Simulation summary

B solute diffusion in the bcc Mo lattice / DFT (r2SCAN) (remark: this method missed its lab check) / substitutional boron energy relative to the most stable boron state there 0.35 eV / relative energy of interstitial B, referenced to the most stable B state there 0.00 eV